[GLLB-SC] SnGe2Si3N8 (C2/m): CBM effective mass = 0.36 m0
[DFT-r2SCAN] Zn4HfSnO8 (P2/m): CBM effective mass = 0.28 m0
[DFT-PBE] BaSrTi2O6 (P4/mmm), -1.5% (001) biaxial strain: CBM effective mass = 0.58 m0
[DFT-PBE] Na2NbSbO6 (R-3): CBM effective mass = 0.47 m0
[SCAN] Cd5S3SeTe (Imm2): CBM effective mass = 0.11 m0
[DFT-PBEsol] CdHgZn6S8 (P3m1): CBM effective mass = 0.16 m0
[PBEsol+D3(BJ)] Cs2CuBiF6 (Fm-3m): CBM effective mass = 0.93 m0
[DFT-PBEsol] rock-salt MgS (Fm-3m), +2% biaxial strain in the (001) plane: CBM effective mass = 0.35 m0
[DFT (LDA)] Zr3Si3N8 (R3), -4.5% biaxial strain in the (0001) plane, other dimensions held: CBM effective mass = 1.16 m0
[DFT-r2SCAN] BaSnHf2O6 (P4/mmm), at 10 GPa: CBM effective mass = 0.80 m0
[DFT-PBE] LuBi2FeO6 (R3) (remark: doubtful): CBM effective mass = 4.00 m0
[r2SCAN+D3(BJ)-ATM] Ga7P6As (Cm) (remark: doubtful): CBM effective mass = 0.30 m0
[DFT (LDA)] BeBr2 (Ibam): CBM effective mass = 0.29 m0
[GLLB-SC] Ge5SiN8 (F-43m), -3% (001) biaxial strain: CBM effective mass = 0.38 m0
[DFT-PBEsol] NaBiSSe (I41md), -1.5% (110) biaxial strain (remark: doubtful: the k-points may have missed a band edge, or a crossing of bands): CBM effective mass = 0.13 m0
[DFT-PBEsol] SnHgSe2, freestanding sheet: CBM effective mass = 0.34 m0
[DFT-PBE] Al12As9SbP2 (Pm) (remark: doubtful): CBM effective mass = 0.32 m0
[GLLB-SC] Mg4CdZnAs4 (Pm): CBM effective mass = 0.08 m0
[vdW-DF-cx] La3TaO7 (Cmmm) (remark: doubtful): CBM effective mass = 0.85 m0
[TASK] Ga4PAs3 (I-42m), -3% (001) biaxial strain (remark: doubtful): CBM effective mass = 0.09 m0 [measured: GaP0.25As0.75 (alloy, F-43m): electron mass 0.15 m_e (5.7e+18 carriers per cm³, 300 K, n-type, reflectivity and Faraday rotation)]
[AM05] K3Mo2O7I (P63/mmc) (remark: doubtful): CBM effective mass = 3.84 m0
[DFT-PBEsol] MgGeN2 (R3m) (remark: doubtful: the gap is so narrow that the bands may be inverted): CBM effective mass = 0.10 m0
[PBE+D3] half-Heusler LiZnP: CBM effective mass = 0.28 m0
[DFT-r2SCAN] Ba3ZrTi2O9 (Pmm2), ε_[001] = +1%, uniaxial: CBM effective mass = 0.81 m0